{"compound": "monoclinic Ca2LaBiO6", "space_group": "C2/m", "method": "SevenNet-0 (machine-learned potential)", "energy of formation [eV/atom]": -2.40}